We ran r²SCAN on post-perovskite MgNaF3 and found that its elastic tensor component C11 is 174 GPa, its elastic tensor component C12 is 33.0 GPa, its elastic tensor component C13 is 24.5 GPa, its elastic tensor component C22 is 103 GPa, its elastic tensor component C23 is 49.6 GPa and its elastic tensor component C33 is 165 GPa.
We ran r²SCAN on Zn6RuNiSr2 [R-3m] and found that its size of the Ni NMR quadrupolar coupling CQ is 1.39 MHz, its Ni NQR frequency ν_NQR (highest line) is 0.695 MHz, its principal EFG component Vzz at the Ru site is 2.25 ×10²¹ V/m², its ruthenium electric field gradient (EFG) asymmetry parameter is 0.00, its size of the Ru NMR quadrupolar coupling CQ is 25.0 MHz and its Ru NQR frequency ν_NQR (highest line) is 7.51 MHz.
We ran r²SCAN on Hf2TiNi2Pd2As4 [Pm] and found that its elastic tensor component C44 is 64.8 GPa, its elastic tensor component C55 is 60.4 GPa, its elastic tensor component C66 is 71.1 GPa, its elastic tensor component C15 is 1.1 GPa, its elastic tensor component C25 is -1.1 GPa and its elastic tensor component C35 is -8.8 GPa.
When Bi3Ni2 [R-3c] is calculated with r²SCAN, the 3d orbital population per Ni atom (occupied states) is 8.9, the occupied Ni 3d band center relative to the Fermi level is -1.94 eV, the 6s orbital population per Bi atom (occupied states) is 1.9, the occupied Bi 6s band center relative to the Fermi level is -11.13 eV, the 6p orbital population per Bi atom (occupied states) is 3.3 and the occupied Bi 6p band center relative to the Fermi level is -3.18 eV.
When ScHfBi [I4/mmm] is calculated with r²SCAN, the perceptual lightness L* is 68, the redness (a*) is 10, the b* coordinate in CIELAB colour space is -5 and the chroma in the CIE L*a*b* colour space is 11.
When Al2SeS2 [C2/m] is calculated with r²SCAN+rVV10 shifted to the HSE06 gap, the 589 nm refractive index along an indicatrix axis inclined at 23° to a is 2.41, the index of refraction along b at a wavelength of 589 nm is 2.48 and the refractive index (589 nm, 20° from c) is 2.53.
When MnCu2SbO4 [P-3m1] is calculated with r²SCAN+U, the Re εr at 633 nm wavelength is 5.9 and the optical dielectric constant (imaginary part, 633 nm) is 4.2.
When CuPd4Ti [C2/m] is calculated with r²SCAN, the mean Bader charge on titanium atoms is 1.59 e, the mean Bader charge on palladium atoms is -0.43 e and the mean Bader charge on copper atoms is 0.13 e.
When FeYBa2O6 [Fm-3m] is calculated with r²SCAN+U, the pressure coefficient of the band gap dE_g/dP is 38.9 meV/GPa, the calculated band gap volume deformation potential is -5.52 eV, the calculated rate of change of the minimum vertical gap with the natural logarithm of volume is -5.51 eV, the logarithmic volume derivative of the magnetic moment is 0.82 and the bulk modulus under hydrostatic loading is 142 GPa.
When Ag2Au3Sn2 [C2/m] is calculated with r²SCAN, the average Bader volume of Ag is 17.9 Å^3, the average Bader volume of Au is 21.4 Å^3 and the average Bader volume of Sn is 20.8 Å^3.
When Ba3Fe2RuO9 [P63mc] is calculated with r²SCAN+U, the principal EFG component Vzz at the Ru site is -6.64 ×10²¹ V/m², the ruthenium electric field gradient (EFG) asymmetry parameter is 0.00, the size of the Ru NMR quadrupolar coupling CQ is 73.8 MHz and the Ru NQR frequency ν_NQR (highest line) is 22.1 MHz.
When Ni9Cr2W [P4/mmm] is calculated with r²SCAN, the elastic tensor component C11 is 301 GPa, the elastic tensor component C12 is 165 GPa, the elastic tensor component C13 is 169 GPa, the elastic tensor component C33 is 291 GPa, the elastic tensor component C44 is 137 GPa and the elastic tensor component C66 is 137 GPa.